First-principles data

We ran PBE0-D3(BJ) on r²SCAN+rVV10 geometries on one H2 molecule in amorphous SiOCN with 11 at.% H (Si₄₀O₄₀N₁₈C₁₀H₁₄ model) (lowest-energy site in one cell, centered 2.45 Å from the nearest atom of the pristine glass, shortest H–H contact 2.42 Å) (remark: not checked against measurements; the glass is a bond-switching model) and found that its solution energy (from the free gas, negative if bound) is -0.16 eV. When one He atom in Zr₂Al₂O₇ glass (most favorable site in one cell, center to nearest glass atom 2.55 Å before insertion, shortest contact after insertion 2.57 Å for He–O) is calculated with r²SCAN+rVV10 (remark: not checked against measurements; a learned potential made the glass), the solution energy (from the free gas, negative if bound) is 0.11 eV and the zero-point correction to the solution energy is 0.05 eV. When the bound vacancy–sulfur pair in cubic Pd (palladium) in Fm3̄m, no. 225 (S adjacent to 8 Pd, relative to the vacancy-free host and S₂ gas) is calculated with RPBE on rescaled r²SCAN geometries (remark: not checked against measurements; run without spin, though r2SCAN would give the crystal moments), the solution energy (without zero-point energy) is -0.26 eV and the solution energy (with zero-point energy from r2SCAN) is -0.25 eV. When an extra Ni atom in hydrogenated amorphous silicon nitride (SiN:H) with 20% H (charge +2, Fermi level at mid-gap, mean over cells' lowest sites) is calculated with HSE06 on r²SCAN geometries (remark: not checked against measurements; the glass is a bond-switching model; the guest binds to a flaw of the glass in some cells), the solution energy (against a free Ni atom) is -1.32 eV.